First-principles data

Calculations on SrPdGe3 (space group I4mm) with HSE06 yield a density of states within about 0.2 eV of the Fermi level of 0.322 states/eV per atom, a shear modulus (Hill average) of 27.67 GPa, a Young's modulus (Hill average) of 74.28 GPa, an elastic constant C11 of 97.79 GPa, an elastic constant C12 of 65.89 GPa and an elastic constant C13 of 66.16 GPa.
With r2SCAN, we obtain for trigonal Au2 Sc1 Si2 Y1 (space group P3m1, #156) (using the YScAu2Ge2 cell parameters) (remark: doubtful: the average over energy may be far from the value at the Fermi level itself, and can even change the other way) a density of states within about 0.2 eV of the Fermi level of 0.356 states/eV per atom.
Calculations on monoclinic ordered Sc2Si0.5Ge0.5Se (space group P2/m, #10) (using the Sc4SiGeS2 cell parameters) with PBEsol yield a density of states within about 0.2 eV of the Fermi level of 0.267 states/eV per atom.
With HSE06, we obtain for trigonal Pt4 Si5 V1 (space group P3m1, #156) (+2.4% equibiaxial strain in (0001)) a density of states within about 0.2 eV of the Fermi level of 0.248 states/eV per atom, an energy relative to the unstrained cell of 18.31 meV/atom and a mean in-plane stress, positive in tension of 7.420 GPa.
Calculations on cubic Ag3 Ti1 (space group Fm-3m, #225) with TPSS yield a density of states within about 0.2 eV of the Fermi level of 0.932 states/eV per atom and a mean Fermi velocity of 3.062 10⁵ m/s.
With PBEsol, we obtain for orthorhombic Rh1 Te3 Y4 (space group Cmmm, #65) a density of states within about 0.2 eV of the Fermi level of 0.680 states/eV per atom.
With r2SCAN, we obtain for Sc4C3P (space group R-3m) a density of states within about 0.2 eV of the Fermi level of 0.550 states/eV per atom, a shear modulus (Hill average) of 66.26 GPa, a Young's modulus (Hill average) of 170.8 GPa, an elastic constant C11 of 228.7 GPa, an elastic constant C12 of 91.57 GPa and an elastic constant C13 of 96.74 GPa.
With mBEEF, we obtain for Sc3TiSn2N2 (space group P3m1) (+1.6% biaxial strain in the (0001) plane, other dimensions held) a density of states within about 0.2 eV of the Fermi level of 0.409 states/eV per atom.
With r2SCAN, we obtain for cubic Ba1 S3 V1 (space group Pm-3m, #221) (at a pressure of 6 GPa) a density of states within about 0.2 eV of the Fermi level of 0.563 states/eV per atom and a spin polarisation near the Fermi level of 72.82 %.
With rMS-RPBEl, we obtain for rhombohedral Ni1 Pd2 Sn4 (space group R-3m, #166) a density of states within about 0.2 eV of the Fermi level of 0.362 states/eV per atom.
Calculations on orthorhombic Hf1 Rh5 (space group Cmmm, #65) with M11-L yield a density of states within about 0.2 eV of the Fermi level of 0.863 states/eV per atom.
With r2SCAN, we obtain for NbWCN (space group Pm) (-0.5% biaxial strain in the (001) plane) a density of states within about 0.2 eV of the Fermi level of 0.284 states/eV per atom, an energy relative to the unstrained cell of 0.725 meV/atom and a mean in-plane stress, positive in tension of -1.690 GPa.
Calculations on rhombohedral Ag1 Ba1 Zn2 (space group R-3m, #166) with HSE06 yield a density of states within about 0.2 eV of the Fermi level of 0.497 states/eV per atom, a mean Fermi velocity of 6.696 10⁵ m/s, a shear modulus (Hill average) of 13.05 GPa, a Young's modulus (Hill average) of 35.01 GPa, an elastic constant C11 of 80.75 GPa and an elastic constant C12 of 31.70 GPa.
Calculations on tetragonal Mo2 Ni1 (space group I4/mcm, #140) (+1.6% equibiaxial strain in (001)) with PBEsol yield a density of states within about 0.2 eV of the Fermi level of 1.073 states/eV per atom, an energy relative to the unstrained cell of 8.885 meV/atom and a mean in-plane stress, positive in tension of 6.557 GPa.
Calculations on Ta4FeIr3 (space group I4/mmm) with rev-vdW-DF2 yield a density of states within about 0.2 eV of the Fermi level of 0.887 states/eV per atom.
With AM05, we obtain for tetragonal Cd1 In8 (space group I4/mmm, #139) (remark: doubtful) a density of states within about 0.2 eV of the Fermi level of 0.418 states/eV per atom.